First-principles data

compound	symmetry	system	theory	remark	result	experiment
ordered Ga$_{0.5}$Al$_{0.5}$N	P3m1	-1% biaxial strain in the (11-20) plane	PBE+D3	-	mean atomic volume 11.0 Å3/atom	-
Nb1 S2 Te2 W1	-	two-dimensional crystal	PBEsol	-	E$_f$ -0.59 eV atom⁻¹	-
B1 Ga1 N1 P1	P-6m2	-	B3LYP	-	calculated band gap 1.14 eV	-
hexagonal diamond Si	P63/mmc	+1.6% uniaxial strain along [0001]	LDA	-	directionally averaged hole effective mass (harmonic mean) 0.264 m0; total energy per atom referenced to zero strain 3.146 meV per atom; longitudinal stress in uniaxial tension (+) or compression (−) 3.185 GPa	unstrained Si (Fd-3m): hole mass = 0.52 m_e
Fe4 Mn1 Ni5	P2/m	-	MACE-MPA-0 (machine-learned potential)	-	compression modulus 168 GPa	-
ordered HgSe$_{0.5}$Te$_{0.5}$	P3m1	+3% uniaxial strain along [11-20], other dimensions held	SevenNet-0 (machine-learned potential)	-	min. optical phonon freq. at Γ (imag. as negative) 17.49 cm-1	-
TaNbP2	Pmm2	+2% uniaxial strain along [010]	PBEsol	doubtful	DOS near E$_F$ (about ±0.2 eV) 0.107 states/eV per atom	-
Mg2 O7 Zn5	R3m	at 8 GPa	r2SCAN	-	calculated band gap 1.55 eV	-
LiCo2	P63/mmc	no spin	r2SCAN	doubtful	DOS near E$_F$ (about ±0.4 eV) 1.462 states/eV per atom	-
I1 Sb1 W1	P-6m2	-	LDA	-	E$_f$ 0.39 eV atom⁻¹	-
antifluorite disodium telluride	-	+2.4% uniaxial strain along [111]	PW91	-	min. optical phonon freq. at Γ (imag. as negative) 121.1 cm-1; average high-frequency dielectric constant 4.279	-
GaSc2N3	P3m1	-	PBE	-	mean atomic volume 13.6 Å3/atom	-
BaSc2ZrS4	C2/m	+1.5% biaxial strain in the (001) plane	PBEsol	-	DOS near E$_F$ (about ±0.2 eV) 0.434 states/eV per atom	-
Si4CGe3	Amm2	+0.8% uniaxial strain along [010]	rVV10	doubtful	DOS near E$_F$ (about ±0.2 eV) 0.124 states/eV per atom	-
Si8 Ti3 V1	Pmm2	-	RPBE	-	E$_f$ -0.45 eV atom⁻¹	-
Ba1 O6 Sr1 Zr2	Pmm2	-	PBEsol	-	θ$_D$ from elastic constants 518.8 K	-
Sn2GeSi	P-4m2	at 6 GPa	PBE+D3	-	min. optical phonon freq. at Γ (imag. as negative) 39.08 cm-1	-
wurtzite aluminium phosphide	P6$_3$mc	-2.4% biaxial strain in the (11-20) plane	r2SCAN	-	min. optical phonon freq. at Γ (imag. as negative) 103.7 cm-1	-
Cl1 H1 Na2	R-3m	+1% biaxial strain in the (10-10) plane	PBE	-	mean atomic volume 19.3 Å3/atom	-
In3Sn2	Fmmm	-	PBEsol	-	longest center-to-vertex distance in the Sn coordination polyhedron 3.452 angstrom	-
Bi2 Pb1 Te4	-	two-dimensional crystal	r2SCAN	-	ionization potential 5.64 eV	-
Bi1 Ga1 Ge1 Te4	R3m	+1% biaxial strain in the (0001) plane	rev-vdW-DF2	-	mean atomic volume 29.8 Å3/atom	-
LaLuAl2O6	R32	+2.4% biaxial strain in the (0001) plane	MACE-MPA-0 (machine-learned potential)	-	mean atomic volume 11.0 Å3/atom	-
tantalum(V) oxide (Ta$_2$O$_5$)	Pmmn	at 12 GPa	PBE	-	min. optical phonon freq. at Γ (imag. as negative) -67.03 cm-1; average high-frequency dielectric constant 5.331; n$_∞$ (orientational average) 2.309	Ta2O5 (phase not stated) at ambient pressure: electronic permittivity = 4.84 (refractive index squared), refractive index = 2.28 (at 400 nm)